NiPdF4 [P2_1/c]
functional: r²SCAN+U
density: 5.36 g/cm³
energy above competing phases: 15 meV/atom